{"formula": "Rh5Ga4Ge", "sg": "P4/mmm", "xc": "r2SCAN", "shear modulus [GPa]": 55.5, "Young's modulus [GPa]": 153, "Poisson ratio": 0.38, "density [g/cm³]": 10.5, "hydrostatic bulk modulus [GPa]": 206, "universal anisotropy index": 1.4}
{"formula": "Ca6RhAu2", "sg": "P-62m", "xc": "r2SCAN", "shear modulus [GPa]": 18.6, "Young's modulus [GPa]": 48.8, "Poisson ratio": 0.31, "density [g/cm³]": 5.01, "hydrostatic bulk modulus [GPa]": 42.4, "universal anisotropy index": 0.40}
{"formula": "Y₆Ge₂SiTe₃", "sg": "C2/m", "xc": "r²SCAN+rVV10", "shear modulus [GPa]": 43.3, "Young's modulus [GPa]": 107, "Poisson ratio": 0.23, "density [g/cm³]": 5.51, "hydrostatic bulk modulus [GPa]": 66.0, "universal anisotropy index": 0.71}
{"formula": "Hf2Co2Ga", "sg": "Immm", "xc": "r2SCAN", "shear modulus [GPa]": 62.4, "Young's modulus [GPa]": 165, "Poisson ratio": 0.32, "density [g/cm³]": 11.6, "hydrostatic bulk modulus [GPa]": 156, "universal anisotropy index": 0.42}
{"formula": "Pd₄Pt₂Cu₃", "sg": "C2/m", "xc": "r2SCAN", "shear modulus [GPa]": 44.7, "Young's modulus [GPa]": 124, "Poisson ratio": 0.39, "density [g/cm³]": 13.3, "hydrostatic bulk modulus [GPa]": 190, "universal anisotropy index": 2.3}
{"formula": "Sc2TaRu5B2", "sg": "P4/mbm", "xc": "r2SCAN", "shear modulus [GPa]": 115, "Young's modulus [GPa]": 297, "Poisson ratio": 0.29, "density [g/cm³]": 9.76, "hydrostatic bulk modulus [GPa]": 238, "universal anisotropy index": 0.10}
{"formula": "NbNi₂P₂", "sg": "P3̄m1", "xc": "r2SCAN", "shear modulus [GPa]": 70.5, "Young's modulus [GPa]": 189, "Poisson ratio": 0.34, "density [g/cm³]": 6.71, "hydrostatic bulk modulus [GPa]": 194, "universal anisotropy index": 0.58}
{"formula": "Sr₃Al₁₁", "sg": "Immm", "xc": "r2SCAN", "shear modulus [GPa]": 36.2, "Young's modulus [GPa]": 89.4, "Poisson ratio": 0.24, "density [g/cm³]": 3.05, "hydrostatic bulk modulus [GPa]": 56.4, "universal anisotropy index": 0.13}